MgNiRhGa (F-43m) was studied in r2SCAN, where its Mg–Ni nearest-neighbor distance equals 2.58 angstrom, its Mg–Rh nearest-neighbor distance equals 2.58 angstrom and its Ni–Ga nearest-neighbor distance equals 2.58 angstrom. Ba6MgAg3 (P2_1/m) was studied in r2SCAN, where its shortest Ag–Ag distance equals 2.86 angstrom, its Mg–Ag nearest-neighbor distance equals 3.12 angstrom and its Ba–Ag nearest-neighbor distance equals 3.35 angstrom. Sr3ZnTc2O9 (P-3m1) was studied in r2SCAN, where its Tc–O nearest-neighbor distance equals 1.90 angstrom, its Zn–O nearest-neighbor distance equals 2.05 angstrom and its Sr–O nearest-neighbor distance equals 2.75 angstrom. SrY3S4 (Cmmm) was studied in r2SCAN, where its Y–S nearest-neighbor distance equals 2.75 angstrom and its Sr–S nearest-neighbor distance equals 2.88 angstrom. Within r2SCAN, Nb5Rh6Pd (Immm) is found to have a Nb–Rh nearest-neighbor distance of 2.71 angstrom, a Rh–Pd nearest-neighbor distance of 2.75 angstrom and a shortest Nb–Nb distance of 2.76 angstrom. Within r2SCAN, MgHf4SnC2 (P-6m2) is found to have a Hf–C nearest-neighbor distance of 2.27 angstrom, a Hf–Sn nearest-neighbor distance of 3.07 angstrom and a Mg–Hf nearest-neighbor distance of 3.27 angstrom. Na3Cr3VO8 (C2) was studied in r²SCAN+U, where its V–O nearest-neighbor distance equals 1.93 angstrom, its Cr–O nearest-neighbor distance equals 2.00 angstrom and its Na–O nearest-neighbor distance equals 2.35 angstrom. Within r²SCAN+U, Na2PbNpCl8 (P2/m) is found to have a Np–Cl nearest-neighbor distance of 2.61 angstrom, a Na–Cl nearest-neighbor distance of 2.70 angstrom and a Pb–Cl nearest-neighbor distance of 2.77 angstrom. Ir4Zn5 (I4/mmm) was studied in r2SCAN, where its Ir–Zn nearest-neighbor distance equals 2.64 angstrom. Ca2MnAs2 (Ibam) was studied in r2SCAN, where its Mn–As nearest-neighbor distance equals 2.53 angstrom and its Ca–As nearest-neighbor distance equals 2.97 angstrom. C10H9ClN4OS (P-1) was studied in r²SCAN+rVV10, where its C–Cl nearest-neighbor distance equals 1.74 angstrom. CaCuZnGa2 (I-4m2) was studied in r2SCAN, where its Cu–Ga nearest-neighbor distance equals 2.48 angstrom, its Zn–Ga nearest-neighbor distance equals 2.48 angstrom and its Ca–Ga nearest-neighbor distance equals 3.22 angstrom. Within r²SCAN+rVV10, TlBaPaS4 (I4mm) is found to have a Pa–S nearest-neighbor distance of 2.54 angstrom, a Tl–S nearest-neighbor distance of 2.97 angstrom and a Ba–S nearest-neighbor distance of 3.06 angstrom. barium magnesium carbonate (R-3) was studied in r2SCAN, where its C–O nearest-neighbor distance equals 1.28 angstrom, its Mg–O nearest-neighbor distance equals 2.06 angstrom and its Ba–O nearest-neighbor distance equals 2.82 angstrom. MoNi2Pt6 (C2/m) was studied in r2SCAN, where its Mo–Pt nearest-neighbor distance equals 2.65 angstrom, its Ni–Pt nearest-neighbor distance equals 2.65 angstrom and its shortest Pt–Pt distance equals 2.68 angstrom. UFeAl (Amm2) was studied in r2SCAN, where its U–Fe nearest-neighbor distance equals 2.12 angstrom and its Fe–Al nearest-neighbor distance equals 2.53 angstrom.